First-principles data

Within r2SCAN+rVV10, the reaction H2 → H* + H* (with one H going to the surface's O) on W(110) with a (2×1) array of threefold-coordinated O adatoms at a coverage of 0.5 ML (1.13 nm² cell) is found to have a Bader atomic charge of the W atom taking part in the reaction, at the transition state of 0.46 e and a Bader atomic charge of the O atom taking part in the reaction, at the transition state of -1.15 e. Within r2SCAN+rVV10, the reaction C2H5O* + H* → EtOH at a full inhibitor layer of ethanol (bound by EtOH + OH* → C2H5O* + H2O; 3.4 per nm²) on amorphous WO$_3$ with 4.1 OH/nm² (model of the native oxide on W) (1.46 nm² cell) (remark: may be too low, as electrons probably enter the slab's coarsely sampled conduction band; one patch of a glass that a learned potential made) is found to have a Bader atomic charge of the W atom taking part in the reaction, at the transition state of 3.12 e and a Bader atomic charge of the H atom taking part in the reaction, at the transition state of 0.65 e.